Calculated properties

formula, symmetry, case, theory, remark, result, experimental value
MgSiO3 post-perovskite, Cmcm, "(110) surface, 10.3 Å film", HSE06, -, surface energy 1.46 J/m², -
TiSn2Pt2Se10, C2/m, -, r2SCAN+D3(BJ), doubtful: the gap is so narrow that the bands may be crossed or inverted, calculated smallest direct gap 0.363 eV, -
Pd5In2Ge, Pbam, "(100) surface, 5.6 Å film", rev-vdW-DF2, doubtful: it includes the strain energy of another functional's geometry, surface energy 1.18 J/m², -
BaTiO3, Amm2, "As substituting for O (next to 2 Ti), 1 in 24", r2SCAN+rVV10, -, substitution energy 8.65 eV, -
GaS, R-3m, "molybdenum substituting for gallium (Mo(Ga)), 1/14 substitution", TASK, -, net spin moment of the cell 1 μB; largest spin moment on one atom 0.857 μB, -
Ge3Ti5Zr, Amm2, -, SevenNet-l3i5 (machine-learned potential), -, volume 17.2 Å³ per atom, -
N4Sc5, R-3m, "phosphorus substituting for nitrogen (P(N)) (site 1 of 2), 6.25% P doping", r2SCAN, -, density of states within about 0.4 eV of the Fermi level 0.321 states/eV per atom, -
(100)-oriented B4CrW3 surface, Imm2, slab thickness = 7.7 Å, r2SCAN, -, surface energy 3.85 J/m², -
ClNa, Immm, "selenium substituting for chlorine (Se(Cl)), +0.75% (110) epitaxial strain, dopant fraction 1/16", PBE0@PBE, -, calculated widest gap near the Fermi level 3.270 eV; calculated gap between filled and empty levels 2.306 eV; net spin moment of the cell 1 μB; largest spin moment on one atom 0.345 μB, undoped ClNa (Fm-3m): band gap 8.97 eV
orpiment (As2S3), P21/c, "Sb substituting for S (site 1 of 3), 1 in 24", r2SCAN+D3(BJ), -, substitution energy 1.42 eV, -
TiRh4Al5, P4/mmm, "(110) surface, 4.2 Å film", HSE06, -, work function 4.56 eV, -
B2CoFe, Amm2, -, LDA, doubtful: it includes the strain energy of another functional's geometry, energy of mixing from FeB and CoB in the Cmcm structure 1.187 meV/atom, -
Ge2O5Sr, P-1, "neutral strontium vacancy (V(Sr)), calculated in a cell of 48 atoms", HSE06, -, calculated widest gap near the Fermi level 2.256 eV; calculated gap between filled and empty levels 1.620 eV; net spin moment of the cell 2 μB; largest spin moment on one atom 0.778 μB, -
CdZn3S4, P-4m2, "As substituting for S (next to 2 Cd and 2 Zn), 12.5% As", r2SCAN, doubtful, net spin moment of the cell 0.354 μB; largest spin moment on one atom 0.118 μB, -
Pb4S3, C2/m, -, r2SCAN, -, density of states within about 0.4 eV of the Fermi level 0.340 states/eV per atom, -
O4PtSn, C2/m, "two-dimensional (2D) nanosheet, thickness 1 layer", r2SCAN+rVV10, -, mean electron effective mass 0.64 electron masses, -